First-principles data

Formula; Space group; System; Method; Remark; Surface energy per unit area [J/m^2]
Ga3AlP2As2; Cm; (010) surface, 9.8 Å film; DFT (PBEsol); -; 0.80
orthorhombic SrZrO₃(001) surface; Pnma; slab thickness = 8.7 Å; RPBE; doubtful: it includes the strain energy of another functional's geometry; 1.00